DFT results

H interstitial close to the Si(111)/Si3N4 interface, 0.9 Å deep in the amorphous Si3N4 measured from interface #1, number of N bonds 1 for charge +1 e and 1 for charge -1 e
functional: HSE
remark: one site in one model; one charge is only metastable; the H stays a proton, with its electrons on the stack's own atoms; this method missed its lab check; includes rebonding
vertical charge transition level above the Si VBM (charge 0 → +1): 0.18 eV
Franck-Condon relaxation energy in charge state +1 after the vertical transition from 0: 1.71 eV
mass-weighted atomic displacement on charge capture or emission, ΔQ (+1/0): 11.1 amu^½ Å